Computed values

Y₄InS₂ (P2₁/m, monoclinic), neutral Y vacancy (VY) (4-fold site), supercell size: 28 atoms, reference: pure elements | DFT-PBEsol | formation energy 2.74 eV
r-TiAl₂, Mg dopant on a Ti site (MgTi), 5% Mg doping | HISS | density of states within about 0.4 eV of the Fermi level 0.300 states/eV per atom
SrRuNiO₆ (P312, trigonal) | SevenNet-l3i5 (machine-learned potential) | lowest optical phonon at the zone centre (negative if imaginary) 106.5 cm⁻¹
Y15TaIr12Au4 (I4mm) | DFT-r2SCAN | density of states within about 0.4 eV of the Fermi level 0.523 states/eV per atom
Ni₉Si₂Sb (P4/mmm, tetragonal) | PBEsol+DMFT | largest lasting moment of a d shell in the paramagnet 0.063 μB | largest instantaneous moment of a d shell 1.009 μB
Cs₂MnCl₄ (C2/m, monoclinic) | PBEsol+DMFT | largest lasting moment of a d shell in the paramagnet 4.864 μB | largest instantaneous moment of a d shell 4.878 μB
Mg5Al9 (R-3m), Pb substituting for Al (site 1 of 3), 1 in 36 | r2SCAN+SOC | density of states within about 0.4 eV of the Fermi level 0.388 states/eV per atom
Ba₂CaCu₂ZnO₆ (P4/mmm, tetragonal) | DFT-r2SCAN | density of states within about 0.4 eV of the Fermi level 0.122 states/eV per atom
Sc₅Ru₄Ga (P4/mmm, tetragonal), neutral Ru vacancy (VRu) (site 2 of 2), 40 atoms/cell | r2SCAN+rVV10 | density of states within about 0.4 eV of the Fermi level 0.602 states/eV per atom
BaRh₂Sb(101̄0) surface (R3̄m, rhombohedral), 7.8 Å thick film | r2SCAN+rVV10 | work function 3.18 eV
half-Heusler TiPtGe (F-43m), Au substituting for Ti, 1 in 8 | DFT-HSE06 (remark: doubtful: it includes the strain energy of another functional's geometry) | substitution energy 4.76 eV
Ti2Ni-type Hf₂Rh, Sc dopant on a Hf site (ScHf) (6-fold site), 1 out of 16 | DFT-PBEsol | substitution energy -0.03 eV
Hf₄S₃Se₃Te₂ (Cm, monoclinic) | OFR2 (remark: doubtful) | density of states within about 0.4 eV of the Fermi level 0.165 states/eV per atom
GaAlAsSb (P2/m, monoclinic) | DFT-r2SCAN | lattice constant a 7.285 Å | lattice constant b 4.204 Å | lattice constant c 7.351 Å | density 4.580 g/cm³ | mean distance to the nearest neighbour 2.533 Å | mean distance from Al to its 4 nearest neighbours 2.578 Å
Si₅C (P2/m, monoclinic) | TM | density of states within about 0.4 eV of the Fermi level 0.108 states/eV per atom
KLaS₂(112̄0) surface (R3̄m, rhombohedral), 6.4 Å thick film | HSE12s | electron affinity 1.98 eV